Compound & Symmetry & System & Theory & Remark & Result \\
\hline
andalusite (Al2SiO5) & - & germanium replacing aluminum (GeAl) (6-fold site), 1/8 substitution & SevenNet-0 (machine-learned potential) & - & substitution energy E_sub 5.44 eV \\
PdNa2H4 & I4/mmm & - & r2SCAN meta-GGA & - & mean atomic volume 12.9 A^3/atom \\
In2CTe & R3m & neutral indium vacancy (VIn) (3-fold site), 28-atom simulation cell, with respect to the elemental phases & GGA-PBE & - & defect formation energy 3.18 eV \\
In2GaP3 & Imm2 & - & MACE-MPA-0+D3(BJ) (machine-learned potential) & - & E_f -0.24 eV/atom \\
chalcopyrite copper thiogallate & - & (110)-oriented surface, 7.6 Å thick & HSEsol & - & VBM depth below vacuum 6.22 eV \\
Cu3Mg & R-3m & (11-20)-oriented surface, 8.1 Å thick & EAM (force field) & - & surface energy 0.88 J/m2 \\
Cu2BaSe2 & I4/mmm & neutral native selenium interstitial (Se(i)), 25-atom simulation cell, with respect to the elemental phases & GGA-PBEsol & - & defect formation energy 1.72 eV \\
W2MoSi6 & - & (001) film, about 10 Å thick ({100} on the underlying tetragonal axes) & GGA-PBE & - & WF 4.90 eV \\
HfSnSiO6 & P2 & - & MACE-MPA-0+D3(BJ) (machine-learned potential) & doubtful: the cell and its end members may not have kept one structure & ΔE_mix vs. C222 SnSi2O6 and C222 SnHf2O6 12.19 meV/atom \\
sudburyite (palladium monoantimonide) & - & - & GGA-PBEsol & - & D(E) averaged from about 0.4 eV below to about 0.4 eV above EF 0.467 states/eV per atom \\
orthorhombic NiTiSi & - & (100)-oriented surface, 6.2 Å thick & GGA-PBE & - & WF 4.60 eV \\
FeHfGe & P-62m & - & r2SCAN meta-GGA & - & D(E) averaged from about 0.2 eV below to about 0.2 eV above EF 0.646 states/eV per atom \\